Task: estimate the SCAN result for the Mg-Zn-Al compound Mg$_4$ZnAl (space group No. 97).
Answer: enthalpy of formation -0.05 eV/atom

Q: What does DFT-HSE06 give for niobium tungsten sulfide (NbWS$_4$) (space group No. 10) (remark: doubtful: it includes the strain energy of another functional's geometry)?
A: The enthalpy of formation is -0.79 eV/atom.